Simulation summary

At the r²SCAN+U shifted to the HSE06 gap level, Li2TlCrF8 (Cmmm) shows an onset of direct absorption at 1 per μm of 4.37 eV, a calculated onset above band gap of 0.92 eV, an onset of direct absorption at 10 per μm of 6.26 eV, a direct absorption at 589 nm of 0.00 per μm and an efficiency of an ideal solar cell 0.5 μm thick by direct absorption of 0.0 %.
At the r²SCAN level, GeMnZr (Pnma, #62) shows a volume of 17.1 Å³ per atom.
At the r²SCAN+U shifted to the HSE06 gap level, O₄Sr₂V (P2₁/c, #14) shows an onset of direct absorption at 1 per μm of 2.82 eV, a calculated onset above band gap of 0.01 eV, an onset of direct absorption at 10 per μm of 5.81 eV, a direct absorption at 589 nm of 0.00 per μm and an efficiency of an ideal solar cell 0.5 μm thick by direct absorption of 3.3 %.
At the r²SCAN level, Au₂Ba₈Pt (C2/m, #12) shows a resistivity times mean free path along worst axis of 51.6 ×10⁻¹⁶ Ω m².
At the r²SCAN level, CuGa₃Sr₃ (C2/m, #12) shows a volume of 27.2 Å³ per atom.
According to r²SCAN, BaF₇Nb (P2₁/m, #11) has a distance to the next valence band of 0.00 eV.
According to r²SCAN, AsSc₂Te (P6₃/mmc, #194) has an interband ε2 (0.5 eV) of 0.13, an interband ε2 (0.75 eV) of 3.4, an interband ε2 (1 eV) of 7.0, an interband ε2 (1.25 eV) of 9.2, an interband ε2 (1.5 eV) of 15 and an interband ε2 (2 eV) of 9.8.
According to r²SCAN, Au₂GaGe (R3m, #160) has an interband ε2 (3 eV) of 8.4 and an interband ε2 (5 eV) of 4.0.